Calculated properties

PBEsol gives a neutral Rh-on-Co antisite in RhCoZnGa in F-43m (32-atom cell, from the pure elements) a ΔE_f of -0.9 eV.